First-principles data

tetragonal Rh2PdZn3 (P4/mmm), (100) in-plane biaxial strain of +1%, no out-of-plane cell relaxation by PBEsol (remark: without LO-TO splitting) => top zone-centre optical mode 222 cm-1
tetragonal LiSr2AgO4 (P4/mmm), uniaxial strain ε = -1.5% along [001] by AM05 (remark: without LO-TO splitting) => top zone-centre optical mode 566 cm-1
trigonal LaSc2In3N6 (P3m1) by PBEsol (remark: without LO-TO splitting) => top zone-centre optical mode 570 cm-1
cubic IrCo7 (Fm-3m) by r2SCAN (remark: without LO-TO splitting) => top zone-centre optical mode 277 cm-1